Calculations on CoPd7Pt in #44 with EAM (force field) yield a bulk modulus of 199 GPa.
With MACE-MPA-0 (machine-learned potential), we obtain for Pt3CuAl2 in #123 a bulk modulus of 182 GPa.
Calculations on Mn2Fe2Co3Ni9 in #25 with PET-OMat-S (machine-learned potential) yield a bulk modulus of 169 GPa.
With MACE-MPA-0 (machine-learned potential), we obtain for Zn7S3Te3Se in #8 a bulk modulus of 50 GPa.